{"compound": "ordered Sn0.25Si0.75", "space_group": "P-4m2", "system": "1 GPa", "method": "PBE0", "calculated smallest valence-to-conduction band gap at the same k-point [eV]": 1.722}
{"compound": "B2PAs", "space_group": "P-4m2", "method": "B3PW91", "calculated smallest valence-to-conduction band gap at the same k-point [eV]": 2.575}
{"compound": "GeIBr", "space_group": "C2/m", "method": "vdW-DF2", "calculated smallest valence-to-conduction band gap at the same k-point [eV]": 2.038}
{"compound": "Ga5P3AsSb", "space_group": "R3m", "method": "r²SCAN0", "calculated smallest valence-to-conduction band gap at the same k-point [eV]": 1.409}